{"formula": "orthorhombic SrV3O9", "sg": "C2221, No. 20", "case": "(010)-oriented surface, terminated by 2 O, with 2 V beneath", "xc": "r²SCAN", "energy of occupied surface states above the valence band maximum [eV]": 0.11, "direction-averaged surface stress (tensile positive) [N/m]": 0.7}
{"formula": "hexagonal ZrPt3Al2", "sg": "P63/mmc, No. 194", "case": "(10-14)-oriented surface, Al-terminated, with Pt beneath", "xc": "r²SCAN", "workfunction [eV]": 4.41}
{"formula": "Ca6Ag16N", "sg": "Im-3m", "case": "(211) surface, ending in half a plane of Ca2Ag2 over 2 Ag", "xc": "r²SCAN", "outward displacement of the outermost Ca atoms relative to the slab centre [angstrom]": -0.29, "outward displacement of the outermost Ag atoms relative to the slab centre [angstrom]": -0.08}
{"formula": "chalcopyrite BeGeN2", "case": "V(Be) defect, in equilibrium with the phases into which the crystal would decompose", "xc": "r²SCAN with HSE06 band edges", "E_form at the VBM (q = -2) [eV]": 9.25}
{"formula": "monoclinic HgZnS2", "sg": "Cm, No. 8", "case": "Hg(Zn) defect, site 2a at 0.49 0 0.48, in the growth that favours it most", "xc": "r²SCAN with HSE06 band edges", "formation energy (E_F = E_g/2) [eV]": 0.13}
{"formula": "SrGa2Ge2O8", "sg": "P21/c", "case": "O vacancy, site 4e at 0.02 0.08 0.31", "xc": "HSE", "remark": "further charges may be stable", "E(+2/0) - E_VBM [eV]": 2.37, "E_CBM - E(+2/0) [eV]": 2.78}
{"formula": "chalcopyrite zinc silicon diarsenide", "case": "P(Si) defect", "xc": "r²SCAN with HSE06 band edges", "number of unpaired electrons per defect of charge +1": 0.00, "number of unpaired electrons per defect of charge 0": 1, "number of unpaired electrons per defect of charge -1": 0.00}
{"formula": "monoclinic Sr2NbN3", "sg": "C2/c, No. 15", "case": "S(N) defect, site 8f at 0.17 0.34 0.37", "xc": "r²SCAN with HSE06 band edges", "300 K emission peak width (FWHM) for capture of a VBM hole by the 0 charge state [eV]": 0.50}
{"formula": "arsenopyrite iron arsenide sulfide", "case": "V(Fe) defect, in the growth that favours it most", "xc": "r²SCAN with HSE06 band edges", "remark": "further charges may be stable", "formation energy (E_F = E_g/2) [eV]": 2.62}
{"formula": "alpha-cuprous tetrachloroaluminate", "case": "Cu(i) defect", "xc": "HSE", "E(+1/-1) - E_VBM [eV]": 2.94, "E_CBM - E(+1/-1) [eV]": 1.55}
{"formula": "monoclinic BiMgVO5", "sg": "P21/c, No. 14", "case": "v(Mg) defect", "xc": "r²SCAN with HSE06 band edges", "remark": "further charges may be stable", "E_ZPL (electron capture, initial charge -1) [eV]": 2.98, "relaxation energy E_rel (electron capture, initial charge -1) [eV]": 1.25, "mean phonon energy of the q → q − 1 electron-capture transition with q = -1 [meV]": 49, "Huang–Rhys factor (lower bound) for electron capture in the -1 charge state": 25.8, "classical activation energy for non-radiative electron capture by a centre of charge -1 [eV]": 0.59, "emission maximum assuming radiative electron capture by a center of charge -1 [eV]": 1.72}
{"formula": "Bi2Ge3O9", "sg": "P63/m", "case": "F on O's site, site 12i at 0.08 0.65 0.6, in the growth that favours it most", "xc": "r²SCAN with HSE06 band edges", "formation energy (E_F = E_g/2) [eV]": 0.49}
{"formula": "Mg5Pd2", "sg": "P63/mmc", "case": "(10-11) surface, ending in Mg over 2 Pd", "xc": "r²SCAN", "workfunction [eV]": 3.60}
{"formula": "α-magnesium silver antimonide", "case": "V(Ag) defect, site 4a at 0 0 0.25", "xc": "r²SCAN with HSE06 band edges", "E(0/-1) - E_VBM [eV]": 0.00, "E_CBM - E(0/-1) [eV]": 0.29}
{"formula": "monoclinic La5Nb2O12", "sg": "C2/m, No. 12", "xc": "r²SCAN", "distance to the convex hull [meV atom⁻¹]": 13, "cohesive energy of the solid [eV/atom]": 7.03, "crystal density [g cm⁻³]": 5.99}
{"formula": "AgInTeS", "sg": "Cc", "case": "Mg on In's site, in the growth that favours it most", "xc": "r²SCAN+rVV10 with HSE06 band edges", "formation energy (E_F = E_g/2) [eV]": 0.93}